First-principles data

When nitrogen adatom on the clean NiO (100) surface (0.73 adsorbates per nm²) is calculated with r2SCAN+rVV10 (remark: no Hubbard U; a bond of the surface opens), the min. d(N–Ni), adsorbate N to surface Ni is 1.87 Å and the min. d(N–O), adsorbate N to surface O is 1.33 Å.